Ti2Nb4N3 (Cm) was studied in r2SCAN, where its atomic volume equals 13.0 Å³ per atom.

Within r2SCAN, MgCd3HgSe5 (R3m) (remark: doubtful: two programs disagree under PBEsol) is found to have a lattice thermal conductivity in the c direction at room temperature of 0.863 W m⁻¹ K⁻¹.

SrSnS3 (R-3c) (with the lattice vectors of BaSnS3) was studied in SevenNet-0 (machine-learned potential) (remark: without LO-TO splitting), where its ω_max(Γ) equals 298 cm-1.

Within r2SCAN, BaZnS2O8 (R-3) is found to have a ρ_calc of 4.310 g/cm^3, a ⟨d_NN⟩ of 1.648 Å, a lattice parameter a of 4.886 Å, a lattice constant c of 22.07 Å and a mean bond length between the Zn site and its 6 nearest neighbours of 2.096 Å.